DFT-PBEsol gives In2Al4N5P in P3m1 an average volume per atom of 13 Å³/atom.